Calculated properties

## Ti2WAl3 (space group P-3m1)
HSE results
density of states within about 0.2 eV of the Fermi level: 0.272 states/eV per atom

## ZrTi5O3 (space group P31m)
r²SCAN results
density of states within about 0.2 eV of the Fermi level: 0.317 states/eV per atom